Calculated properties

crystal, symmetry, system, theory, mean separation ⟨d⟩ between gold and its 6 closest neighbors [angstrom], mean separation ⟨d⟩ between silver and its 6 closest neighbors [angstrom]
AgAuAl2, Pm, 3 + 3 superlattice, DFT (r2SCAN), 2.676, 2.703